r2SCAN+rVV10 predicts that GaAl4As5 (No. 9) has a mass density of 4.04 g/cm3, an energy relative to competing phases of 10 meV/atom and a cohesive energy of 3.90 eV per atom.
r2SCAN+rVV10 gives K4H3(BH4) (R3m) a mass density of 1.39 g/cm3, an energy relative to competing phases of 23 meV/atom and a cohesive energy of 2.56 eV per atom.
r2SCAN+rVV10 gives Rb2CdI4 (No. 227) a mass density of 3.88 g/cm3, an energy relative to competing phases of 70 meV/atom and a cohesive energy of 2.48 eV per atom.
r2SCAN predicts that Ni3Si (I4/mmm) has a mass density of 8.12 g/cm3, an energy relative to competing phases of 47 meV/atom, a cohesive energy of 5.05 eV per atom and a D(EF) of 0.50 per eV per atom. Experiment gives Ni3Si (cubic, Pm-3m) a density of 7.87 g/cm³ (calculated from X-ray lattice constants).